DFT results

* Al(CH$_{3}$)$_{2}$Cl + HCOOH → Al(HCOO)(CH$_{3}$)$_{2}$ + HCl (gas-phase protonolysis): CCSD(T)//ωB97X-D3(BJ) 298 K reaction enthalpy -42.8 kJ/mol
* the gas-phase reaction Ti(N(CH3)2)3Cp → Ti(CH3NCH2)(N(CH3)2)Cp + HN(CH3)2: RPBE//PBE0-D3(BJ) (remark: not checked against measurements) ΔH_298K of reaction 97.6 kJ/mol
* gas-phase reaction TiI4 + SiH4 → TiHI3 + SiH3I: r2SCAN-D4//PBE0-D3(BJ) (remark: not checked against measurements) ΔH_298K for the reaction 110.2 kJ/mol
* gas-phase abstraction pathway from RuCl2(CO)3 + SiH3 to RuCl(CO)3 + SiH3Cl: r2SCAN-D4//ωB97X-D3(BJ) (remark: the same calculation in ωB97M-V missed its lab check on transition metals' reaction enthalpies) 298 K reaction enthalpy -130.0 kJ/mol
* gas-phase reaction Mg(OiPr)2 → MgH(OiPr) + Me2CO: CCSD(T)//PBE0-D3(BJ) (remark: not checked against measurements) ΔH_298K for the reaction 163.3 kJ/mol
* the gas-phase reaction AlBr3 + H2O → AlBr2(OH) + HBr: CCSD(T)//PBE0-D3(BJ) (remark: not checked against measurements) ΔH_298K for the reaction 14.7 kJ/mol
* gas-phase reaction NbEt5 + H2O → NbEt4(OH) + C2H6: CCSD(T)//PBE0-D3(BJ) (remark: not checked against measurements) ΔH_298K for the reaction -154.2 kJ/mol
* gas-phase reaction TaBr5 + HF → TaFBr4 + HBr: ωB97M-V//PBE0-D3(BJ) ΔH_298K for the reaction -38.3 kJ/mol, reaction free energy at 298 K and 1 bar -42 kJ/mol, reaction free energy at 500 K and 1 bar -45 kJ/mol, reaction free energy at 700 K and 1 bar -48 kJ/mol
* gas-phase reaction Mo(NEt2)5 → Mo(NHEt)(NEt2)4 + C2H4: ωB97M-V//PBE0-D3(BJ) (remark: not checked against measurements) ΔH_298K for the reaction 37.9 kJ/mol, reaction free energy at 298 K and 1 bar -20 kJ/mol, reaction free energy at 500 K and 1 bar -58 kJ/mol, reaction free energy at 700 K and 1 bar -94 kJ/mol
* the gas-phase oxidative addition RhCp(CO) + Si2H6 → Rh(SiH3)2Cp(CO): ωB97M-V//ωB97X-D3(BJ) (remark: this method missed its lab check on transition metals' reaction enthalpies) 298 K reaction enthalpy -261.3 kJ/mol, reaction Gibbs energy Δ$_{r}$G at 100 °C and 1 bar -195.3 kJ/mol, reaction Gibbs energy Δ$_{r}$G at 200 °C and 1 bar -177.3 kJ/mol, reaction Gibbs energy Δ$_{r}$G at 300 °C and 1 bar -159.3 kJ/mol, reaction Gibbs energy Δ$_{r}$G at 400 °C and 1 bar -141.4 kJ/mol
* the gas-phase reaction CH3CH2SH + SiF(OSiH3)3 → HF + Si(OSiH3)3(SCH2CH3), second reactant: a molecular model of a fluoride; surface modeled: silica: PBE0-D3(BJ)//ωB97X-D3(BJ) (remark: not checked against measurements) 298 K reaction enthalpy 81.1 kJ/mol
* vapor-phase ligand metathesis of SiCl(CH$_{3}$)$_{3}$ with AlH$_{3}$ giving SiH(CH$_{3}$)$_{3}$ and AlH$_{2}$Cl: ωB97M-V//ωB97X-D3(BJ) (remark: not checked against measurements) 298 K reaction enthalpy -47.2 kJ/mol, reaction Gibbs energy Δ$_{r}$G at 100 °C and 1 bar -52.7 kJ/mol, reaction Gibbs energy Δ$_{r}$G at 200 °C and 1 bar -54.1 kJ/mol, reaction Gibbs energy Δ$_{r}$G at 300 °C and 1 bar -55.4 kJ/mol, reaction Gibbs energy Δ$_{r}$G at 400 °C and 1 bar -56.7 kJ/mol
* gas-phase reaction Ni(dmap)2 + HF → NiF(dmap) + Hdmap, dmap: 1-dimethylamino-2-propoxo: r2SCAN-D4//PBE0-D3(BJ) (remark: not checked against measurements; a ground state's spin is unsure) ΔH_298K for the reaction 59.6 kJ/mol
* gas-phase reaction SiF3N(CH3)2 → SiF3N(CH2)(CH3) + H: rev-vdW-DF2//PBE0-D3(BJ) (remark: not checked against measurements) ΔH_298K of reaction 385.2 kJ/mol
* gas-phase reaction Nb(OtBu)5 → Nb(OH)(OtBu)4 + Me2C=CH2: ωB97M(2)//PBE0-D3(BJ) (remark: not checked against measurements) ΔH_298K for the reaction 62.7 kJ/mol
* gas-phase reaction Cu(P(CH3)3)(acac) → Cu(acac) + P(CH3)3, acac: acetylacetonate: ωB97M(2)//PBE0-D3(BJ) (remark: not checked against measurements) ΔH_298K of reaction 187.1 kJ/mol
* the gas-phase reaction W(NEt2)5 → W(NHEt)(NEt2)4 + C2H4: PBE0-D3(BJ) (remark: not checked against measurements) ΔH_298K for the reaction 50.5 kJ/mol, reaction entropy change at 298 K, 1 bar 184 J/(mol K)
* gas-phase reaction HF + Si(OSiH3)3 → H + SiF(OSiH3)3, second reactant: a molecular model of an E′ centre, which is a threefold Si with an unpaired electron; surface modeled: silica: PW6B95-D3(BJ)//ωB97X-D3(BJ) (remark: not checked against measurements) 298 K reaction enthalpy -119.9 kJ/mol
* the gas-phase reaction Zn(NEt2)2 + H2S → Zn(NEt2)(SH) + HNEt2: ωB97M-V//PBE0-D3(BJ) (remark: not checked against measurements) ΔH_298K for the reaction -72.4 kJ/mol, reaction free energy at 298 K and 1 bar -84 kJ/mol, reaction free energy at 500 K and 1 bar -93 kJ/mol, reaction free energy at 700 K and 1 bar -102 kJ/mol
* the gas-phase reaction SiH3(OEt) → SiH3(OH) + C2H4: PBE0-D3(BJ) (remark: not checked against measurements) ΔH_298K for the reaction 70.3 kJ/mol, reaction entropy change at 298 K, 1 bar 152 J/(mol K)
* the gas-phase reaction Al(CH3CH(CH2)CH3)2(EtCp) → Al(CH3CH(CH2)CH3)(EtCp) + CH3CH(CH2)CH3: CCSD(T)//PBE0-D3(BJ) (remark: not checked against measurements) ΔH_298K of reaction 310.6 kJ/mol
* gas-phase reaction Rh(EtCp)(C2H4)2 + H2 → RhH(C2H4)2 + EtCpH: r2SCAN-D4//PBE0-D3(BJ) (remark: not checked against measurements) ΔH_298K for the reaction 168.7 kJ/mol
* the gas-phase addition MoOF4 + SiH4 → MoH(SiH3O)F4: r2SCAN-D4//ωB97X-D3(BJ) (remark: not checked against measurements) 298 K reaction enthalpy 44.5 kJ/mol
* gas-phase abstraction from RhCl(CO)$_{2}$ by CH$_{3}$ to form Rh(CO)$_{2}$ and CH$_{3}$Cl: PW6B95-D3(BJ)//ωB97X-D3(BJ) (remark: the same calculation in ωB97M-V missed its lab check on transition metals' reaction enthalpies) 298 K reaction enthalpy -3.0 kJ/mol
* gas-phase reaction InMe2(OiPr) + NH3 → InMe2(NH2) + iPrOH: CCSD(T)//PBE0-D3(BJ) (remark: not checked against measurements) ΔH_298K for the reaction 28.1 kJ/mol
* gas-phase reaction SiBr3CH3 → SiBr3 + CH3: CCSD(T)//PBE0-D3(BJ) (remark: not checked against measurements) ΔH_298K of reaction 378.0 kJ/mol
* the gas-phase oxidative addition Ru(dmbd)(CO)2 + Si2H6 → Ru(SiH3)2(dmbd)(CO)2, dmbd: 2,3-dimethylbutadiene: PW6B95-D3(BJ)//ωB97X-D3(BJ) (remark: the same calculation in ωB97M-V missed its lab check on transition metals' reaction enthalpies; the bond is only partly broken in the product) 298 K reaction enthalpy -139.0 kJ/mol
* vapor-phase conversion of RuF5 and AlH3 into RuHF4 and AlH2F by exchange of ligands: ωB97M-V//ωB97X-D3(BJ) (remark: not checked against measurements) 298 K reaction enthalpy -281.6 kJ/mol, reaction Gibbs energy Δ$_{r}$G at 100 °C and 1 bar -287.4 kJ/mol, reaction Gibbs energy Δ$_{r}$G at 200 °C and 1 bar -288.9 kJ/mol, reaction Gibbs energy Δ$_{r}$G at 300 °C and 1 bar -290.2 kJ/mol, reaction Gibbs energy Δ$_{r}$G at 400 °C and 1 bar -291.5 kJ/mol
* gas-phase reaction Ru(C2H5)Cp(CO) + Si(OH)3(Si(OH)3) → Ru(Si(OH)3)2(C2H5)Cp(CO), second reactant: a molecular model of an oxygen vacancy, which is an Si-Si bond; surface modeled: silica: ωB97M-V//ωB97X-D3(BJ) (remark: not checked against measurements) 298 K reaction enthalpy -168.8 kJ/mol, reaction Gibbs energy Δ$_{r}$G at 100 °C and 1 bar -84.9 kJ/mol, reaction Gibbs energy Δ$_{r}$G at 200 °C and 1 bar -62.4 kJ/mol, reaction Gibbs energy Δ$_{r}$G at 300 °C and 1 bar -40.0 kJ/mol, reaction Gibbs energy Δ$_{r}$G at 400 °C and 1 bar -17.7 kJ/mol
* gas-phase reaction AlH3(N(CH3)3) → AlH2(N(CH3)3) + H: CCSD(T)//PBE0-D3(BJ) (remark: not checked against measurements) ΔH_298K of reaction 370.3 kJ/mol
* gas-phase reaction NCCHO → HCO + CN: ωB97M-V//PBE0-D3(BJ) (remark: not checked against measurements; unsure, as CCSD(T) disagrees) ΔH_298K of reaction 456.0 kJ/mol
* vapor-phase ligand metathesis of ZrF$_{4}$ with BH$_{3}$ giving ZrHF$_{3}$ and BH$_{2}$F: ωB97M-V//ωB97X-D3(BJ) (remark: not checked against measurements) 298 K reaction enthalpy 68.1 kJ/mol, reaction Gibbs energy Δ$_{r}$G at 100 °C and 1 bar 59.0 kJ/mol, reaction Gibbs energy Δ$_{r}$G at 200 °C and 1 bar 56.7 kJ/mol, reaction Gibbs energy Δ$_{r}$G at 300 °C and 1 bar 54.4 kJ/mol, reaction Gibbs energy Δ$_{r}$G at 400 °C and 1 bar 52.2 kJ/mol